Simulation summary

[PBEsol ΔSCF on r2SCAN+rVV10 geometries] clean m-ZrO₂(-111), surface Zr atom (bonded to 6 O, and to O of the adsorbate; 1.3 Å below the adsorbate-free surface's top heavy atom) beside intact adsorbed EtCOOH, adsorbate coverage of 0.75 per nm² (remark: its lab check passed, but had no case like this; its calibration, in a metal, may not carry over; at best metastable, as a reacted form is lower; a bond of the surface opens; less sure for a transition metal in a compound): Zr 3d5/2 core-level binding energy (CLBE, from the surface's pre-adsorption vacuum level, aligned to one measured peak) = 186.50 eV